First-principles data

Nb8Fe(010) surface in #69, film thickness 9.7 Å / HSE06 / density of states within about 0.2 eV of the Fermi level: 0.737 states/eV per atom
thorium monoselenide, (110)-oriented slab, roughly 10 Å in thickness, outermost Th sites occupied by La / v2-sregTM / density of states within about 0.2 eV of the Fermi level: 0.691 states/eV per atom
V2RhC in R3m / PBEsol / density of states within about 0.2 eV of the Fermi level: 0.736 states/eV per atom / mean Fermi velocity: 2.833 10⁵ m/s
MnAl4 in I4/m, (110) surface, 8.8 Å film / TASK / density of states within about 0.2 eV of the Fermi level: 0.404 states/eV per atom / spin polarisation near the Fermi level: -14.25 % / largest spin moment on one atom: 3.407 μB
CaCu2Al in #166 / PBEsol / density of states within about 0.2 eV of the Fermi level: 0.441 states/eV per atom / mean Fermi velocity: 7.338 10⁵ m/s / shear modulus (Hill average): 34.61 GPa / Young's modulus (Hill average): 87.32 GPa / elastic constant C11: 164.5 GPa / elastic constant C12: 52.99 GPa
CrNi2(001) surface in #139, film thickness 10.7 Å / MVS / density of states within about 0.2 eV of the Fermi level: 1.241 states/eV per atom
YZn2Ge2 in #63 / SG4 / density of states within about 0.2 eV of the Fermi level: 0.309 states/eV per atom
Ni5CuAl4(101) surface in #123, film thickness 11.3 Å / LDA / density of states within about 0.2 eV of the Fermi level: 0.529 states/eV per atom
Sc3MnAl3Si2(10-10) surface in #189, film thickness 22.8 Å / r2SCAN (remark: not the ground state) / density of states within about 0.2 eV of the Fermi level: 0.422 states/eV per atom / spin polarisation near the Fermi level: -40.65 % / largest spin moment on one atom: 2.982 μB
MoRu2Ni(100) surface in #44, film thickness 6.8 Å / HSE06 / density of states within about 0.2 eV of the Fermi level: 0.862 states/eV per atom
SrInN, (100)-oriented slab, around 10 Å in thickness, indices relative to the ordered structure's axes, outermost In exchanged for Ag / PBEsol / density of states within about 0.2 eV of the Fermi level: 0.673 states/eV per atom
MgLa2Al(110) surface in #225, film thickness 5.4 Å / r2SCAN+SOC / density of states within about 0.2 eV of the Fermi level: 1.432 states/eV per atom
WC-type ruthenium monoboride(11-20) surface, film thickness 5.7 Å / WC / density of states within about 0.2 eV of the Fermi level: 0.632 states/eV per atom
Sc2RuSn in P4/mmm, (110) surface, 6.8 Å film / HSE06 (remark: doubtful) / density of states within about 0.2 eV of the Fermi level: 0.501 states/eV per atom
Ni3Sn2Sb(100) surface in #63, film thickness 17.7 Å / LDA / density of states within about 0.2 eV of the Fermi level: 0.571 states/eV per atom
Ti3Mo2, (0001)-oriented slab, thickness ≈ 9 Å, indexed as {111} in the underlying cubic cell / HSE12s / density of states within about 0.2 eV of the Fermi level: 0.988 states/eV per atom
CaCu4Zn4 in I4/m, (100) surface, 8.2 Å film / HSE06 / density of states within about 0.2 eV of the Fermi level: 0.285 states/eV per atom
Co2PdNi in P-6m2 / rMS-RPBEl / density of states within about 0.2 eV of the Fermi level: 0.977 states/eV per atom / mean Fermi velocity: 3.405 10⁵ m/s / spin polarisation near the Fermi level: -68.46 % / largest spin moment on one atom: 1.931 μB
Zr5C2N3(110) surface in #139, film thickness 9.2 Å / r2SCAN / density of states within about 0.2 eV of the Fermi level: 0.204 states/eV per atom
Ag4Zn5 in I4/mmm, (100) surface, 4.1 Å film / PBEsol / density of states within about 0.2 eV of the Fermi level: 0.497 states/eV per atom
Au4Sn2Bi3 in C2/m, (100) surface, 11.8 Å film / PBEsol (remark: doubtful) / density of states within about 0.2 eV of the Fermi level: 0.407 states/eV per atom
CuNiO2, (100)-oriented slab, around 7 Å in thickness, indices relative to the ordered structure's axes, outermost Cu exchanged for Na / PBEsol / density of states within about 0.2 eV of the Fermi level: 0.500 states/eV per atom / spin polarisation near the Fermi level: -65.59 % / largest spin moment on one atom: 0.512 μB
TiMn2Ga3, (100)-oriented slab, ~8 Å thick ({110} of the parent tetragonal lattice), outermost Ga replaced by Sn / r2SCAN (remark: doubtful) / density of states within about 0.2 eV of the Fermi level: 0.544 states/eV per atom / spin polarisation near the Fermi level: 16.72 % / largest spin moment on one atom: 3.576 μB
Sc5RhGa4 in P4/mmm, (110) surface, 9.3 Å film / LDA / density of states within about 0.2 eV of the Fermi level: 0.770 states/eV per atom